{"formula": "Cu(hfac) adsorbed on Al/Cu-terminated η2-CuAl(001) (axes b < c < a)", "case": "hfac: hexafluoroacetylacetonate", "xc": "rev-vdW-DF2", "shortest Cu(adsorbate)–Cu(surface) bond length [Å]": 2.46, "d_min(Cu–Al), adsorbate Cu to surface Al [Å]": 2.49, "d_min(O–Al), adsorbate O to surface Al [Å]": 1.78, "d_min(C–Al), adsorbate C to surface Al [Å]": 2.18, "maximum O–C bond distance in the adsorbate [Å]": 1.43, "max. C-C bond length (adsorbate) [Å]": 1.53}